## ZrHf5C6 [C2/m]
PET-MAD-S 1.6 (machine-learned potential) results
shear modulus (Hill average): 172.1 GPa
Young's modulus (Hill average): 407.4 GPa
highest zone-centre vibration of the computed cell: 678.5 cm⁻¹
Poisson's ratio (Hill average): 0.184
longitudinal speed of sound in a polycrystal: 6.191 km/s
transverse speed of sound in a polycrystal: 3.854 km/s

## Ru4RhCoAl6 [P4mm]
MACE-MPA-0 (machine-learned potential) results
shear modulus (Hill average): 127.9 GPa
Young's modulus (Hill average): 316.1 GPa
elastic constant C11: 368.5 GPa
elastic constant C12: 114.4 GPa
elastic constant C13: 111.1 GPa
elastic constant C33: 380.9 GPa

## CdHg5Se5S [Pm]
SevenNet-0+D3(BJ) (machine-learned potential) results
shear modulus (Hill average): 7.64 GPa
Young's modulus (Hill average): 21.57 GPa
highest zone-centre vibration of the computed cell: 248.1 cm⁻¹
energy of mixing from CdHg5S6 and CdHg5Se6 in the Pm structure: -0.504 meV/atom

## Ga4AsP3 [P-43m]
GFN1-xTB (tight binding) results
shear modulus (Hill average): 34.62 GPa
Young's modulus (Hill average): 88.45 GPa
energy of mixing from GaP and GaAs in the F-43m structure: -15.86 meV/atom
Poisson's ratio (Hill average): 0.278
Vickers hardness (empirical estimate): 5.227 GPa
longitudinal speed of sound in a polycrystal: 5.260 km/s

## Ru3Pd [Pm-3m]
PET-OMAD-S (machine-learned potential) results
shear modulus (Hill average): 168.4 GPa
Young's modulus (Hill average): 423.4 GPa
highest zone-centre vibration of the computed cell: 215.7 cm⁻¹
energy of mixing from Pd and Ru in the Fm-3m structure: 179.0 meV/atom
Poisson's ratio (Hill average): 0.257
longitudinal speed of sound in a polycrystal: 6.416 km/s

## Sn3PbSi4C5Ge3 [Pm]
MACE-MPA-0 (machine-learned potential) results
shear modulus (Hill average): 33.08 GPa
Young's modulus (Hill average): 88.27 GPa
highest zone-centre vibration of the computed cell: 628.0 cm⁻¹
energy of mixing from Sn4Si4C5Ge3 and Pb4Si4C5Ge3 in the Pm structure: -13.80 meV/atom
Poisson's ratio (Hill average): 0.334
longitudinal speed of sound in a polycrystal: 4.843 km/s

## TiTaNbC3 [I4mm]
PET-MAD-S 1.6 (machine-learned potential) results
shear modulus (Hill average): 172.1 GPa
Young's modulus (Hill average): 418.1 GPa
elastic constant C11: 466.0 GPa
elastic constant C12: 195.3 GPa
elastic constant C13: 75.02 GPa
elastic constant C33: 574.6 GPa

## GeAs3 [Im-3m]
MACE-MPA-0 (machine-learned potential) results
shear modulus (Hill average): 44.34 GPa
Young's modulus (Hill average): 111.8 GPa

## CaCdF4 [Pmmn]
PET-MAD-S 1.6 (machine-learned potential) results
shear modulus (Hill average): 32.98 GPa
Young's modulus (Hill average): 88.90 GPa
Poisson's ratio (Hill average): 0.348
longitudinal speed of sound in a polycrystal: 5.434 km/s
transverse speed of sound in a polycrystal: 2.626 km/s
elastic Debye temperature: 371.6 K

## InAlS3 [R3c]
r2SCAN meta-GGA results
shear modulus (Hill average): 40.65 GPa
Young's modulus (Hill average): 106.2 GPa
elastic constant C11: 160.4 GPa
elastic constant C12: 75.51 GPa
elastic constant C13: 51.90 GPa
elastic constant C33: 146.8 GPa

## HfZr2S4Se2 [Cm]
PET-OMat-S+D3(BJ) (machine-learned potential) results
shear modulus (Hill average): 26.41 GPa
Young's modulus (Hill average): 64.12 GPa
highest zone-centre vibration of the computed cell: 323.4 cm⁻¹
energy of mixing from Hf3S4Se2 and Zr3S4Se2 in the C2/m structure: -0.779 meV/atom

## chalcopyrite ZnSiP2
MACE-MPA-0 (machine-learned potential) results
shear modulus (Hill average): 43.56 GPa
Young's modulus (Hill average): 112.8 GPa
elastic constant C11: 135.1 GPa
elastic constant C12: 71.18 GPa
elastic constant C13: 73.36 GPa
elastic constant C33: 122.1 GPa

## AuCuSn2 [R3]
PET-MAD-S 1.6 (machine-learned potential) results
shear modulus (Hill average): 24.03 GPa
Young's modulus (Hill average): 65.72 GPa
elastic constant C11: 110.2 GPa
elastic constant C12: 80.45 GPa
elastic constant C13: 53.23 GPa
elastic constant C33: 150.8 GPa

## Sn2SiGe3 [P3m1]
PET-OMat-S (machine-learned potential) results
shear modulus (Hill average): 32.11 GPa
Young's modulus (Hill average): 79.52 GPa
elastic constant C11: 97.11 GPa
elastic constant C12: 30.44 GPa
elastic constant C13: 22.79 GPa
elastic constant C33: 109.7 GPa

## Ag2P2Te5S [C2]
PET-OMat-S (machine-learned potential) results
remark: doubtful: it relaxed to a cell whose proportions differ from the given one's by over 8%
shear modulus (Hill average): 5.93 GPa
Young's modulus (Hill average): 16.31 GPa
highest zone-centre vibration of the computed cell: 451.4 cm⁻¹
energy of mixing from AgPS3 and AgPTe3 in the C2/m structure: -1.064 meV/atom
Poisson's ratio (Hill average): 0.376
longitudinal speed of sound in a polycrystal: 2.341 km/s

## Pt4O4Se3S [P3m1]
rVV10 results
shear modulus (Hill average): 43.60 GPa
Young's modulus (Hill average): 111.5 GPa
elastic constant C11: 218.2 GPa
elastic constant C12: 74.14 GPa
elastic constant C13: 48.91 GPa
elastic constant C33: 80.45 GPa